Computed values

## aqueous cleavage of the Si-O bond of Si(OPO(OH)2)(OSiH3)2-OSiH3 (a cluster model of SiO2) by acid hydrolysis with H3O⁺, 3 extra explicit H2O, [etchant] = 1 M, associative pathway
PBE0-D3(BJ)/SMD//B3LYP-D4 results
remark: this method missed its lab check; the change with temperature is unreliable; probably too high, as the hydronium must stay beside the bond
log10 of the Eyring rate per bond in s⁻¹ (80 °C, 1 mol/L of etchant): 1.6
log10 of the Eyring rate per bond in s⁻¹ (160 °C, 1 mol/L of etchant): 1.5

## intermediate in the gas-phase ligand-exchange reaction HfI4 + AlH3 → HfHI3 + AlH2I, singlet state, old and new bonds both present
PW6B95-D3(BJ)//ωB97X-D3(BJ) results
remark: not checked against measurements
enthalpy at 298 K relative to the separated reactants: -124.5 kJ/mol

## gas-phase dissociative ionization e⁻ + HiPr-amd → CH3CHNC(CH3)NHCH(CH3)2⁺ + CH3 + 2 e⁻, parent molecule: N,N'-diisopropylacetamidine
B2GP-PLYP-D3(BJ)//ωB97X-D3(BJ) results
remark: this method's mean absolute error is over its lab check's limit
thermochemical threshold energy at 0 K: 8.24 eV

## bare m-ZrO2(-111) surface, surface Zr atom (bonded to 6 O, and to N of the adsorbate; 1.0 Å below the adsorbate-free surface's top heavy atom) beside intact adsorbed SiMe2(NMe2)2, surface concentration Γ = 0.75 nm⁻²
r²SCAN ΔSCF on r²SCAN+rVV10 geometries results
remark: its lab check passed, but had no case like this; less sure for a transition metal in a compound
core-level Zr 3d5/2 binding-energy shift (relative to the substrate's own line): 0.16 eV
initial-state part of the Zr 3d5/2 shift (relative to the substrate's own line): 0.19 eV
final-state (screening) part of the Zr 3d5/2 shift (relative to the substrate's own line): -0.03 eV